r²SCAN+rVV10 run on monoclinic (NO)(PF₆) (nitrosonium hexafluorophosphate) (#9) finished: density = 2.83 g/cm3, energy above the convex hull of competing phases = -43 meV/atom, E_coh = 3.98 eV/atom
r²SCAN+rVV10 run on tetragonal MgCdZn₂Te₄ (#121) finished: density = 5.18 g/cm3, energy above the convex hull of competing phases = 16 meV/atom, E_coh = 2.69 eV/atom
DFT (r2SCAN) run on orthorhombic Lu₂Ir₅InB₂ (#65) finished: density = 16.18 g/cm3, energy above the convex hull of competing phases = 200 meV/atom, E_coh = 6.51 eV/atom, density of states at the Fermi level = 0.17 per eV per atom
DFT (r2SCAN) run on hexagonal epsilon-niobium nitride finished: density = 8.29 g/cm3, energy above the convex hull of competing phases = 181 meV/atom, E_coh = 6.75 eV/atom, density of states at the Fermi level = 0.44 per eV per atom [experimental value: NbN (fcc, Fm-3m): density = 8.47 g/cm³; NbN (phase not stated): cohesive energy = 7.51 eV per atom]
DFT (r2SCAN) run on orthorhombic RuSi₂ (#64) finished: density = 6.25 g/cm3, energy above the convex hull of competing phases = -47 meV/atom, E_coh = 5.78 eV/atom
DFT (r2SCAN) run on trigonal HfAl₄C₄ (#164) finished: density = 5.30 g/cm3, energy above the convex hull of competing phases = 15 meV/atom, E_coh = 6.11 eV/atom
r²SCAN+rVV10 run on triclinic CuIn₃Se₅ (#1) finished: density = 5.55 g/cm3, energy above the convex hull of competing phases = 4 meV/atom, E_coh = 3.45 eV/atom
DFT (r2SCAN) run on MnNiAl4 (P1), no spin finished: density = 4.73 g/cm3, E_coh = 3.95 eV/atom, density of states at the Fermi level = 0.546 per eV per atom
DFT (r2SCAN) run on orthorhombic K₅Te (#59) finished: density = 1.41 g/cm3, energy above the convex hull of competing phases = 98 meV/atom, E_coh = 1.60 eV/atom, density of states at the Fermi level = 0.47 per eV per atom
DFT (r2SCAN) run on orthorhombic LiLuNi₂Zn₂ (#65) finished: density = 8.14 g/cm3, energy above the convex hull of competing phases = 78 meV/atom, E_coh = 3.30 eV/atom, density of states at the Fermi level = 0.51 per eV per atom
DFT (r2SCAN) run on Na2MgNbS2F3 (P-6m2) finished: density = 3.51 g/cm3, energy above the convex hull of competing phases = 73 meV/atom, E_coh = 4.61 eV/atom
DFT (r2SCAN) run on Hf2CrC3 (P63/mmc) finished: density = 11.08 g/cm3, energy above the convex hull of competing phases = 96 meV/atom, E_coh = 7.14 eV/atom, density of states at the Fermi level = 0.30 per eV per atom